DFT results

Lu2O2HF (space group R3m, #160) | PBE0-1/3 | mean atomic volume 12 Å3/atom